Calculated properties

Y5PtAu4 in P4/mmm, (101) surface, 10.4 Å film by DFT-r2SCAN → avg. NN distance r_NN 2.929 Å, separation of the film's two opposite outermost atomic planes 9.668 Å, shortest interatomic distance d_min 2.761 Å
tetragonal Ti₃MoRu₂ in P4/mmm, Au-for-Ru substitution (Au_Ru), 1 in every 8 substituted by DFT-r2SCAN → near-Fermi-level density of states (DOS, window half-width ≈ 0.4 eV) 0.640 states/eV per atom
hexagonal ZrFe₃Ge₂ in P6₃/mmc by DFT-r2SCAN → near-Fermi-level density of states (DOS, window half-width ≈ 0.4 eV) 0.648 states/eV per atom, spin polarization near the Fermi level -12.65 %, largest atomic spin magnetic moment 2.827 μB
monoclinic Ta₂WGe₃Si₃ in C2 by DFT-r2SCAN → near-Fermi-level density of states (DOS, window half-width ≈ 0.2 eV) 0.243 states/eV per atom